Compound; Space group; System; Theory; Remark; Result
intermetallic Fe2CuAl3; P4/mmm, #123; -; rVV10+SOC; -; "density of states N(E) averaged over approximately EF ± 0.4 eV 0.840 states/eV per atom; maximum local spin moment 0.002 Bohr magnetons"
intermetallic ZrOs; R-3m, #166; -; DFT (LDA); -; density of states N(E) averaged over approximately EF ± 0.4 eV 0.244 states/eV per atom
Nb4Ni4SiGe3; I4mm, #107; +1.5% uniaxial strain along [110], other dimensions held; DFT-HSE06; -; "density of states N(E) averaged over approximately EF ± 0.4 eV 0.571 states/eV per atom; energy difference ΔE with respect to the unstrained lattice 2.709 meV/atom; axial stress under uniaxial loading (tensile positive) 4.080 GPa"
CSi2; P2/m; -; DFT-r2SCAN; -; density of states N(E) averaged over approximately EF ± 0.4 eV 0.150 states/eV per atom
CuC2As3; Cmcm, #63; -; rVV10; -; density of states N(E) averaged over approximately EF ± 0.4 eV 0.342 states/eV per atom
Sc3Ir3Rh3AlGa2; Imm2, #44; -; DFT-r2SCAN; -; "density of states N(E) averaged over approximately EF ± 0.4 eV 0.223 states/eV per atom; highest Γ-point phonon frequency of the simulation cell 341.3 1/cm; enthalpy of mixing ΔH_mix from the F-43m end members ScIrRhGa and ScIrRhAl -1.043 meV/atom"
ordered HfSi0.5Ge0.5; Pmn21, #31; -; HISS; -; "density of states N(E) averaged over approximately EF ± 0.4 eV 0.178 states/eV per atom; Hill-averaged shear modulus GH 95.49 GPa; isotropic Young's modulus in the Voigt–Reuss–Hill (VRH) scheme 238.2 GPa; highest Γ-point phonon frequency of the simulation cell 367.9 1/cm; enthalpy of mixing ΔH_mix from the Pnma end members HfSi and HfGe 9.539 meV/atom; νH 0.247"
Ge5C; Imm2, #44; -; revTPSS; -; density of states N(E) averaged over approximately EF ± 0.4 eV 0.080 states/eV per atom
intermetallic ZrAuIn; P-6m2, #187; -; rev-vdW-DF2; doubtful: the cell's symmetry or starting geometry may have kept it from a lower structure; density of states N(E) averaged over approximately EF ± 0.4 eV 0.617 states/eV per atom
hcp Re; P63/mmc, #194; -; WC; -; density of states N(E) averaged over approximately EF ± 0.4 eV 0.859 states/eV per atom
ordered LaAs0.5Sb0.5; R-3m, #166; -; HISS; -; density of states N(E) averaged over approximately EF ± 0.4 eV 0.069 states/eV per atom
intermetallic Sc3Ti3Ru2Al4; I4/mmm, #139; -; vdW-DF; -; density of states N(E) averaged over approximately EF ± 0.4 eV 0.884 states/eV per atom
intermetallic ZnAu; P-3m1, #164; 3 + 3 superlattice; DFT-r2SCAN; -; "density of states N(E) averaged over approximately EF ± 0.4 eV 0.289 states/eV per atom; isotropically averaged Drude plasma energy 7.961 eV; ħω_p,ab 8.612 eV; c-axis Drude plasma frequency 6.466 eV; directionally averaged resistivity–mean free path product 9.436 10⁻¹⁶ Ω m²; basal-plane ρλ 7.949 10⁻¹⁶ Ω m²"
Cu2SiTe3; Cm, #8; -; vdW-DF-cx; -; density of states N(E) averaged over approximately EF ± 0.4 eV 0.184 states/eV per atom
intermetallic La4Pt2Zn3Ag3; Fmm2, #42; -; r2SCAN+D3(BJ)-ATM; -; density of states N(E) averaged over approximately EF ± 0.4 eV 0.656 states/eV per atom
LaYBiTe (lanthanum yttrium bismuth telluride); Cm, #8; -; r2SCAN+D3(BJ)-ATM; -; density of states N(E) averaged over approximately EF ± 0.4 eV 0.470 states/eV per atom
Y3MgPt4Sb4 (yttrium magnesium platinum antimonide); P-43m, #215; -; TPSS; -; density of states N(E) averaged over approximately EF ± 0.4 eV 0.284 states/eV per atom
intermetallic Ti2NiAl8; P4/mmm, #123; on the lattice of Zr2NiAl8; r2SCAN+SOC; -; density of states N(E) averaged over approximately EF ± 0.4 eV 0.476 states/eV per atom
intermetallic Ta3W6NbMo2; Immm, #71; -; DFT (LDA); -; density of states N(E) averaged over approximately EF ± 0.4 eV 0.485 states/eV per atom
intermetallic LiPd2Ni9; P-3m1, #164; -; DFT-r2SCAN; -; "density of states N(E) averaged over approximately EF ± 0.4 eV 0.870 states/eV per atom; spin polarization around the Fermi energy -66.94 %; maximum local spin moment 0.788 Bohr magnetons"
Cd3HgSn4S4; Cm; +1% uniaxial strain along [001]; DFT-r2SCAN; -; density of states N(E) averaged over approximately EF ± 0.4 eV 0.197 states/eV per atom
intermetallic V4CrMo5; Amm2, #38; -; DFT (LDA); -; density of states N(E) averaged over approximately EF ± 0.4 eV 0.686 states/eV per atom
L12 CrPd3; -; -1.5% uniaxial strain along [001], other dimensions held; DFT-r2SCAN; -; "density of states N(E) averaged over approximately EF ± 0.4 eV 1.090 states/eV per atom; highest Γ-point phonon frequency of the simulation cell 250.3 1/cm; maximum local spin moment 3.540 Bohr magnetons; energy difference ΔE with respect to the unstrained lattice 2.220 meV/atom; axial stress under uniaxial loading (tensile positive) -3.351 GPa"
Mn2InB2; Cmmm; -; vdW-DF; -; density of states N(E) averaged over approximately EF ± 0.4 eV 0.711 states/eV per atom